compound & space group & case & method & work function [eV] \\
\hline
Co1 Rh1(001) slab & P2/m, No. 10 & slab thickness = 6.3 Å & DFT-LDA & 5.18 \\
Ti1 W3(010) slab & Immm, No. 71 & slab thickness = 6.6 Å & HSE06 hybrid DFT & 4.90 \\
Ga1 Sc2 Zn1(110) slab & Fm-3m, No. 225 & slab thickness = 9.3 Å & HSE06 hybrid DFT & 3.92 \\
Mg1 Pd1 Zn1 Zr1(110) slab & F-43m, No. 216 & slab thickness = 18.3 Å & r2SCAN meta-GGA & 3.90 \\
Co1 Ir4(110) slab & I4/m, No. 87 & slab thickness = 12.6 Å & DFT (PBEsol) & 5.23 \\
N5 Ti2 V2 Zr1(110) slab & I4/mmm, No. 139 & slab thickness = 8.5 Å & vdW-DF-cx & 2.88 \\
Ag1 Au1 Ni2 Sn4(010) slab & C2/m, No. 12 & slab thickness = 10.2 Å & r2SCAN meta-GGA & 4.55 \\
Mo1 N2 W2 Zr1(110) slab & P4mm, No. 99 & slab thickness = 6.4 Å & optPBE-vdW & 4.07 \\